DFT results

1. orthorhombic TiAs2 in Pnnm: r2SCAN meta-GGA bulk modulus 113 GPa
2. ullmannite-type IrSbSe in P2_13: r²SCAN+rVV10 bulk modulus 148 GPa